Computed values

compound	system	functional	remark	result
methylated silica glass (SiCOH) with three Si atoms for every two methyl groups (simulation cell Si27C18O45H54)	reaction Si-O + NH3 → Si-NH2 + H-O of one molecule with one Si-O bond, one representative site, d(Si–O) = 1.61 Å, ∠Si–O–Si = 145°, attacked Si bound to 4 O, leaving O to 2 Si	transition-state theory on r2SCAN+rVV10	not checked against measurements; the glass is a bond-switching model; no tunnelling or back reaction	log₁₀ A (pre-exponential factor A in s⁻¹, with zero-point correction, 900 °C) 11.5
Si36N22C28H54 model of a-SiCN:H at 39 at% H	reaction Si-CH3 + CH3OH → Si-OCH3 + CH4 of one molecule with one Si-CH3 bond, local environment of one bond selected as typical: 1.87 Å long, 1 H and 3 C on the attacked Si, 3 H and 1 Si on the outgoing C, whose other bonds lie at 105°, 113° and 114° to it	transition-state theory on r2SCAN+rVV10	not checked against measurements; the glass is a bond-switching model; no tunnelling or back reaction	log₁₀ A (pre-exponential factor A in s⁻¹, with zero-point correction, 25 °C) 14.5; log10 of the first-order rate constant in s⁻¹ at 400 °C for a molecule adjacent to the bond -5.6; log10(r/s⁻¹) for the per-bond rate r at 400 °C and an equilibrium gas pressure of 1 bar -9.1; log₁₀ A (pre-exponential factor A in s⁻¹, with zero-point correction, 400 °C) 13.3; log10 of the first-order rate constant in s⁻¹ at 900 °C for a molecule adjacent to the bond 2.1; log10(r/s⁻¹) for the per-bond rate r at 900 °C and an equilibrium gas pressure of 1 bar -3.1
a-SiC:H with 42 at.% H (modeled as Si40C44H60)	reaction Si-H + NH3 → Si-NH2 + H2 of one molecule with one Si-H bond, at one 1.48 Å bond picked as typical, with the attacked Si bonded to 1 H, 1 C and 2 Si, and the leaving H to 1 Si	transition-state theory on r2SCAN+rVV10	not checked against measurements; the glass is a bond-switching model; a higher saddle may lie on the way; no tunnelling or back reaction	log₁₀ A (pre-exponential factor A in s⁻¹, with zero-point correction, 900 °C) 11.6
B/P co-doped amorphous silica (3 B and 2 P per 14 Si, Si28B6P4O75 supercell)	reaction Si-O + H2O → Si-OH + H-O of one molecule with one Si-O bond, one 1.65 Å bond screened for low product energy, nearest neighbours 4 O for the attacked Si and 1 P plus 1 Si for the leaving O, whose bond angle is 137°	transition-state theory on r2SCAN+rVV10	not checked against measurements; the glass is a bond-switching model; rough, as the saddle's unstable mode wasn't resolved; no tunnelling or back reaction	log₁₀ A (pre-exponential factor A in s⁻¹, with zero-point correction, 25 °C) 13.5; log10 of the first-order rate constant in s⁻¹ at 400 °C for a molecule adjacent to the bond 7.0; log10(r/s⁻¹) for the per-bond rate r at 400 °C and an equilibrium gas pressure of 1 bar -0.8; log₁₀ A (pre-exponential factor A in s⁻¹, with zero-point correction, 400 °C) 12.5; log10 of the first-order rate constant in s⁻¹ at 900 °C for a molecule adjacent to the bond 9.0; log10(r/s⁻¹) for the per-bond rate r at 900 °C and an equilibrium gas pressure of 1 bar 1.4
amorphous phosphosilicate with a 1:8 phosphorus-to-silicon atom ratio (represented by Si32P4O74)	reaction P=O + H2O → P(OH)-OH of one molecule with one P=O bond, at one typical double bond, 1.45 Å long, between O bonded to 1 P in all and the attacked P, whose O ligands lie at 1.45, 1.57, 1.57 and 1.58 Å	transition-state theory on r2SCAN+rVV10	not checked against measurements; the glass is a bond-switching model; no tunnelling or back reaction	log₁₀ A (pre-exponential factor A in s⁻¹, with zero-point correction, 900 °C) 12.7